Within HSE06, Co_Mg in rock-salt MgO (charge 0, spin 3/2, about D2h symmetry, nucleus: Mg with 6 O at 2.09 to 2.10 Å, 4.21 Å from the atom with the most spin, mean of 6 alike) is found to have a CQ(²⁵Mg) of -0.30 MHz, an atomic spin population (Voronoi partitioning) of 0.003 electrons, a local s-channel spin population (PAW-sphere projection) of 0.001 electrons and a p-projected spin magnetization within the atom's PAW sphere of 0.001 electrons.